First-principles data

We ran transition-state theory on ωB97M-V//r2SCAN+rVV10 with a CCSD(T) cluster correction on the reaction O-H* + O-AlCl2* → (O)2AlCl* + HCl (later ligand exchange; following O-H* + AlCl3 → O-AlCl2* + HCl; the grafted Al is bonded to one O and one OH of the surface) on amorphous SiO₂ with 4.1×10¹⁴ OH/cm² (cell cross-section 1.45 nm² parallel to the surface) (remark: r2SCAN+rVV10 missed its lab check on barriers; one patch of a glass that a learned potential made; the products lie above the transition state) and found that its decadic logarithm of the kinetic constant for passing over the barrier, k in s⁻¹, at 100 °C is -3.6, its decadic logarithm of the kinetic constant for passing over the barrier, k in s⁻¹, at 200 °C is 0.0, its decadic logarithm of the kinetic constant for passing over the barrier, k in s⁻¹, at 300 °C is 2.3 and its decadic logarithm of the kinetic constant for passing over the barrier, k in s⁻¹, at 400 °C is 4.0.
We ran transition-state theory on RPBE//r2SCAN+rVV10 on the reaction Ge (adatom) + Si (top layer) → Ge (top layer) + Si (adatom) (an adatom's exchange into the top layer) on clean (001) surface of silicon with 2×1 periodicity (cell cross-section 2.36 nm² parallel to the surface) (remark: not checked against measurements; a bare dimer is flat rather than buckled in some state; a structure isn't fully relaxed; its electronic state is in doubt; the path was followed in a higher electronic state) and found that its decadic logarithm of the kinetic constant for passing over the barrier, k in s⁻¹, at 400 °C is 2.8, its decadic logarithm of the kinetic constant for passing over the barrier, k in s⁻¹, at 600 °C is 5.1, its decadic logarithm of the kinetic constant for passing over the barrier, k in s⁻¹, at 800 °C is 6.5 and its decadic logarithm of the kinetic constant for passing over the barrier, k in s⁻¹, at 1000 °C is 7.5.
When the reaction GeH3CH3(g) → GeH2CH3* + H* (dissociative adsorption) at the two atoms of one dimer (bare Si and bare Si) on clean Si(001)-2×1 (2.36 nm² cell) is calculated with transition-state theory on r2SCAN+rVV10 (remark: this method missed its lab check on barriers), the log10 k_ads→TS (k in s⁻¹) at 800 °C is 10.8 and the log10 k_ads→TS (k in s⁻¹) at 1000 °C is 11.1.